Simulation summary

1. monoclinic hafnium oxide in No. 14, Nb-for-Hf substitution, overall spin moment 1 μB when the defect charge is 0, 2 μB when it is -1: HISS (remark: such barriers missed their lab check, and real ones can be far lower) classical barrier for electron capture at charge state 0 (configuration-coordinate diagram) 0.07 eV, electron capture barrier from Marcus theory (initial charge state 0) 0.07 eV